{"formula": "orthorhombic CsCeCdSe₃", "sg": "Cmcm, No. 63", "xc": "r²SCAN", "μ_spin(Ce) [μ_B]": 0.99}